DFT results

Calculations on F bound to the Mo vacancy in MoSi2 (space group I4/mmm) with r²SCAN+rVV10 on rescaled r²SCAN geometries (remark: not checked against measurements) yield a log₁₀(N_vac/N_host) for a trapped F fraction of 0.5 at T = 100 °C of -59.4, a log₁₀(N_vac/N_host) for a trapped F fraction of 0.5 at T = 400 °C of -33.0 and a log₁₀(N_vac/N_host) for a trapped F fraction of 0.5 at T = 800 °C of -20.7.

With RPBE on rescaled r²SCAN geometries, we obtain for F trapped at a vacancy of Hf in HfB2 (space group P6/mmm) (remark: not checked against measurements) a log₁₀(N_vac/N_host) for a trapped F fraction of 0.5 at T = 100 °C of -44.0, a log₁₀(N_vac/N_host) for a trapped F fraction of 0.5 at T = 400 °C of -25.1 and a log₁₀(N_vac/N_host) for a trapped F fraction of 0.5 at T = 800 °C of -16.3.